crystal & space group & system & theory & result \\
\hline
Al$_{5}$Co$_{4}$Si & C2/m & - & r²SCAN & elastic constant (C11) 324 GPa; elastic constant (C12) 80.2 GPa; elastic constant (C13) 87.0 GPa; elastic constant (C22) 305 GPa; elastic constant (C23) 99.1 GPa; elastic constant (C33) 294 GPa \\
TiInCuSe$_{2}$S & Cmcm & - & r²SCAN & colour CIELAB (L*) 70; colour CIELAB (a*) 4; colour CIELAB (b*) 5; colour CIELAB (C*) 6 \\
In$_{2}$IrSc$_{8}$ & Immm & - & r²SCAN & theoretical band gap with spin-orbit coupling 0.00 eV \\
Ba$_{6}$Rb$_{2}$Sb$_{5}$HO & I4/mcm & 121Sb nuclear gamma resonance (NGR) spectrum & r²SCAN+rVV10 & mean isomer shift against InSb 0.71 mm/s \\